Simulation summary

At the PBEsol level, zirconium-site hafnium (Hf$_{Zr}$) (6-fold site) in Al1 N2 Zr3 (P6$_3$/mmc) (1/24 substitution) shows a substitution energy E$_{sub}$ of 0.06 eV.

At the r2SCAN+rVV10 level, a neutral Ni vacancy (next to 11 Ni and 1 Si) in Ni8Si (I4/mmm) (27-atom cell, Ni-rich) (remark: doubtful: it includes the strain energy of another functional's geometry) shows a ΔE$_f$ of 1.89 eV.

At the LDA level, gallium-site mercury (Hg$_{Ga}$) in Ag2 Ga1 S4 Sc1 (I$\bar{4}$) (1/5 substitution) (remark: doubtful: it includes the strain energy of another functional's geometry) shows a substitution energy E$_{sub}$ of 2.41 eV.

At the PBEsol+DMFT level, Rh1 Sn1 Zn1 (F$\bar{4}$3m) shows a largest long-lived d-shell local moment in the paramagnetic state of 0.039 μB, a highest instantaneous on-site magnetic moment of the d electrons of 1.070 μB and a m*/m$_{band}$ of 1.051.

At the BLYP level, zinc-site aluminum (Al$_{Zn}$) in Cu2 S1 Se3 Si1 Zn1 (Cm) (1/4 substitution) (remark: doubtful: it includes the strain energy of another functional's geometry) shows a substitution energy E$_{sub}$ of 0.19 eV.

At the r2SCAN level, a neutral iridium-on-magnesium antisite defect (Ir$_{Mg}$) (next to 2 Ir and 7 Mg) in Ir1 Mg6 (Cmcm) (simulation box of 42 atoms) shows an average outward displacement of the defect's nearest neighbors of -0.114 Å and a maximum host-atom displacement of 0.330 Å.

According to PBEsol, Cu1 Ni1 O2(100) surface (C2/m) (12.1-Å-thick slab) has a surface energy γ of 0.79 J m-2.

At the r2SCAN level, a neutral vacancy on the aluminum sublattice (V$_{Al}$) (next to 12 Al, 1 Fe and 1 La) in Al11 Fe1 La1 (P$\bar{1}$) (simulation box of 26 atoms) shows an average outward displacement of the defect's nearest neighbors of -0.018 Å and a maximum host-atom displacement of 0.203 Å.

At the r2SCAN+SOC level, a neutral La vacancy (next to 5 Ga and 2 Rh) in La4RhGa3 (Pmm2) (32-atom cell) shows an electronic DOS in a window of about ±0.4 eV centered on the Fermi energy of 0.869 states/eV per atom.

At the PBEsol level, Cu4 Pd5 V1(110) surface (P4/mmm) (8.5-Å-thick slab) shows a surface energy γ of 1.74 J m-2.

At the PBEsol level, Al5 Co1 Cu4 (C2/m) shows a volume of 13.3 Å3/atom.

According to HSE06, As2 Mg1 Ni4(001) surface (P4$_2$/mnm) (9.1-Å-thick slab) (remark: doubtful: it includes the strain energy of another functional's geometry) has a surface energy γ of 1.49 J m-2.

According to r2SCAN+SOC, In substituting for Ga in Sc4RhPd2Ga (R-3m) (1 in 4) has an electronic DOS in a window of about ±0.4 eV centered on the Fermi energy of 0.559 states/eV per atom.

At the AM05 level, Ge2 Ta1 Zr2 (P4/mbm) shows an electronic DOS in a window of about ±0.4 eV centered on the Fermi energy of 0.496 states/eV per atom.

According to r2SCAN+SOC, Al1 Pt1 Y4 Zn2(11$\bar{2}$0) surface (R$\bar{3}$m) (9.9-Å-thick slab) has an electronic DOS in a window of about ±0.2 eV centered on the Fermi energy of 0.690 states/eV per atom.

At the PBEsol level, Al2 Ni1 Pt5 (I4/mmm) shows a magnetization M of 0.06 μB per atom.

At the SCAN0 level, Ir4As4TeSe3 (R3) shows a median photon energy hν for optical transitions of 5.509 eV.

At the LDA level, Mo substituting for Cu in CaCuO2 (P4/mmm) (1 in 8) (remark: doubtful: it includes the strain energy of another functional's geometry) shows a substitution energy E$_{sub}$ of -1.69 eV.

According to PBEsol, neutral hydrogen in an interstitial position (H$_{i}$) in Ga1 La1 Rh1 (P4/nmm) (24-atom cell, μ$_i$ = μ$_i$(pure element)) has a ΔE$_f$ of -0.71 eV.

At the rev-vdW-DF2 level, gallium-site sodium (Na$_{Ga}$) in rocksalt gallium nitride (Fm$\bar{3}$m) (1/27 substitution) shows a theoretical widest DOS gap near the Fermi level E$_F$ of 0.848 eV and a theoretical energy separation between the highest filled and lowest empty states of 0.000 eV. Measurements on undoped GaN (P63mc) find a band gap of 3.5 eV (bulk).

At the WC level, Mn1 Te4 (P4/mcc) (remark: not the ground state) shows a magnetization M of 0.55 μB per atom.

According to HSE06, Cd2 Hg1 O3 (R$\bar{3}$m) has a theoretical minimum vertical band gap of 1.484 eV.

According to HSEsol, As2 Mg1 O6(11$\bar{2}$0) surface (P$\bar{3}$1m) (9.6-Å-thick slab) has a valence band maximum below the vacuum level of 8.93 eV.

According to BEEF-vdW, a neutral vacancy on the hafnium sublattice (V$_{Hf}$) in Hf1 N2 Nb1 (Pbcm) (simulation box of 32 atoms) has an electronic DOS in a window of about ±0.4 eV centered on the Fermi energy of 0.344 states/eV per atom.